Calculated properties

AsCuS₂ (space group P3m1) by SCAN -> theoretical energy gap 0.66 eV